crystal	space group	functional	absolute value of the nuclear quadrupole coupling constant of vanadium [MHz]	highest V NQR frequency [MHz]	principal component of the electric field gradient at the iodine site [×10²¹ V/m²]	I-site field-gradient asymmetry parameter	absolute value of the nuclear quadrupole coupling constant of iodine [MHz]	highest I NQR frequency [MHz]
I6 Ta1 V1	P-31m	r2SCAN+U+rVV10	0.737	0.158	24.7	0.91	411	110